As2NiTa (space group No. 62) was studied in r2SCAN meta-GGA, where its mismatch between the occupied parts of the Ni d band and the palladium d band equals 0.36 eV. KYZrS4 (space group P21/m) was studied in r²SCAN+rVV10, where its mean atomic volume equals 27.6 Å^3/atom. CaCl2F8 (space group No. 124) was studied in diffusion Monte Carlo on cohesion (with LDA's fixed nodes, against r²SCAN), where its ΔE_coh (DMC − DFT) equals -0.27 eV/atom. Within r²SCAN with spin-orbit coupling, AsCs2I6Tl (space group No. 225) is found to have a valence-band-edge valley splitting calculated with r²SCAN of 0.000 meV.